{"compound": "α-Al2O3", "space_group": "R-3c", "system": "Mg on Al's site, charge 0, spin 1/2, about C1 symmetry", "method": "r²SCAN on HSE06 geometries", "net spin on all the Al atoms [electrons]": -0.02, "net spin on all the Mg atoms [electrons]": 0.00, "net spin on all the O atoms [electrons]": 1.02}
{"compound": "AlN", "system": "Ge on the N site, 0 charge state, S = 1/2, symmetry close to C1", "method": "DD-PBE0 on HSE06 geometries", "net spin on all the Al atoms [electrons]": 0.26, "net spin on all the Ge atoms [electrons]": 0.45, "net spin on all the N atoms [electrons]": 0.28}